Computed values

Compound; Case; Theory; Result
the first transition state in the aqueous cleavage of the Ge-O bond of GeCl2(OH)-OGeH3 (a cluster model of GeO2) by HCl; "3 further explicit waters, etchant at 1 mol/L, its parts already together, associative path; at this point: Ge-Cl forms"; B3LYP-D4/C-PCM; "d(Ge–O) for the bond to the leaving group 1.772 Å; abs(ν_imag) 81 cm^-1; length of the forming Ge–Cl bond 2.770 Å; angle θ between the incipient bond and the bond to the leaving group (LG) 84 °"
fifth transition state in the aqueous cleavage of the Ge-O bond of Ge(OH)2F-OSiH3 (a cluster model of SiGe's oxide) by HF; "3 further explicit waters, etchant at 1 mol/L, associative path; at this point: Ge-O breaks"; B3LYP-D4/C-PCM; "d(Ge–O) for the bond to the leaving group 2.665 Å; abs(ν_imag) 58 cm^-1"
intermediate in the aqueous cleavage of the Ge-O bond of GeH3-OH by HF2⁻; "3 further explicit waters, etchant at 1 mol/L, associative path; at this point: adduct"; B3LYP-D4/C-PCM; "d(Ge–O) for the bond to the leaving group 2.292 Å; new-bond length d(Ge–F) 1.890 Å; angle between the newly formed bond and the leaving-group bond 179 °"
first transition state in the aqueous cleavage of the Ge-O bond of Ge(OH)3-OH by HF; "3 further explicit waters, etchant at 1 mol/L, associative path; at this point: Ge-F forms and 2 H transfers"; B3LYP-D4/C-PCM; "d(Ge–O) for the bond to the leaving group 1.790 Å; abs(ν_imag) 139 cm^-1; length of the forming Ge–F bond 2.394 Å; angle θ between the incipient bond and the bond to the leaving group (LG) 175 °"
the first intermediate in the aqueous cleavage of the Ge-O bond of GeCl3-OGeH3 (a cluster model of GeO2) by HF with H3O⁺; "3 further explicit waters, etchant at 1 mol/L, its parts already together, associative path; at this point: adduct"; B3LYP-D4/C-PCM; "d(Ge–O) for the bond to the leaving group 1.798 Å; new-bond length d(Ge–F) 1.897 Å; angle between the newly formed bond and the leaving-group bond 87 °"
first intermediate in the aqueous cleavage of the Ge-O bond of Ge(OH)2F-OSiH3 (a cluster model of SiGe's oxide) by acid hydrolysis with H3O⁺; "3 further explicit waters, etchant at 1 mol/L, associative path; at this point: adduct"; B3LYP-D4/C-PCM; d(Ge–O) for the bond to the leaving group 1.773 Å
first transition state in the aqueous cleavage of the Ge-O bond of Ge(OH)3-OSiH3 (a cluster model of SiGe's oxide) by HBr; "3 further explicit waters, etchant at 1 mol/L, its parts already together, associative path; at this point: Ge-Br forms and 2 H transfers"; B3LYP-D4/C-PCM; "d(Ge–O) for the bond to the leaving group 1.934 Å; abs(ν_imag) 508 cm^-1; length of the forming Ge–Br bond 2.601 Å; angle θ between the incipient bond and the bond to the leaving group (LG) 175 °"
the second intermediate in the aqueous cleavage of the Ge-O bond of Ge(OH)3-OSi(OH)3 (a cluster model of SiGe's oxide) by H3PO4; "3 further explicit waters, etchant at 1 mol/L, associative path; at this point: adduct"; B3LYP-D4/C-PCM; d(Ge–O) for the bond to the leaving group 2.144 Å
fifth transition state in the aqueous cleavage of the Ge-O bond of Ge(OH)F2-OGe(OH)3 (a cluster model of GeO2) by H3PO4; "3 further explicit waters, etchant at 1 mol/L, associative path; at this point: Ge-O breaks"; B3LYP-D4/C-PCM; "d(Ge–O) for the bond to the leaving group 2.869 Å; abs(ν_imag) 41 cm^-1"
the second intermediate in the aqueous cleavage of the Ge-O bond of Ge(OH)3-OH by H2O2 (keeping its O-O bond); "3 further explicit waters, etchant at 1 mol/L, associative path; at this point: adduct"; B3LYP-D4/C-PCM; d(Ge–O) for the bond to the leaving group 2.041 Å
second transition state in the aqueous cleavage of the Ge-O bond of GeH(GeH3)2-OH (a cluster model of germanium) by HF2⁻; "3 further explicit waters, etchant at 1 mol/L, associative path; at this point: 2 H transfers"; B3LYP-D4/C-PCM; "d(Ge–O) for the bond to the leaving group 2.036 Å; abs(ν_imag) 795 cm^-1"
third transition state in the aqueous cleavage of the Ge-O bond of GeF3-OSiH3 (a cluster model of SiGe's oxide) by HF with H3O⁺; "3 further explicit waters, etchant at 1 mol/L, its parts already together, associative path; at this point: H transfer"; B3LYP-D4/C-PCM; "d(Ge–O) for the bond to the leaving group 1.901 Å; abs(ν_imag) 410 cm^-1"